DFT results

TlLaSe2 (R-3m, rhombohedral) was studied in M06-SX, where its theoretical band gap equals 2.3 eV.

Within HSE06, SnSi4O9 (C2) is found to have a theoretical band gap of 4.5 eV.

HgMgS2 (P3m1, trigonal) was studied in HSE06, where its theoretical band gap equals 1.5 eV.

Hg4ZnTe5 (R3m, rhombohedral) was studied in HSE06, where its theoretical band gap equals 0.2 eV.

Within HSE06, Al7NP6 (I-4m2, tetragonal) (fixed Ga7NP6 cell) is found to have a theoretical band gap of 2.2 eV.

Within r²SCAN+SOC, Cu2Ti3 (I4/mmm, tetragonal) (under an applied pressure of 4 GPa) is found to have a theoretical band gap of 0.0 eV.

Within HSE06, NaBC (P-6m2, hexagonal) is found to have a theoretical band gap of 1.0 eV.

Ti3Mo3PdAl (R3) was studied in r²SCAN+D3(BJ), where its theoretical band gap equals 0.0 eV.